{"compound": "BiAlSe", "space_group": "P2₁/m, monoclinic", "system": "uniaxial [010] strain of -1.2%", "method": "LDA", "min. optical phonon freq. at Γ (imag. as negative) [cm^-1]": 48.11}
{"compound": "Al₃GaSb₄", "space_group": "R3m, rhombohedral", "method": "r2SCAN", "min. optical phonon freq. at Γ (imag. as negative) [cm^-1]": 41.82}